Calculated properties

Calculations on the band of the bend of OH bonded to Si (mixed with the motion of the slab's own bonds; Si-O stretch of OH bonded to Si; one mode per cell) at the reacting site before the step O-H* + SiMe3(OEt) → O-SiMe3* + EtOH on amorphous SiO2 with a surface OH density of 4.1 nm⁻² (1.5 nm² per periodic cell) with rev-vdW-DF2 (remark: such values missed their lab check in r2SCAN+rVV10; one small patch, and a learned potential made the glass; less sure, as it couples to atoms that were held) yield a ν̃_harm of 850 cm^-1.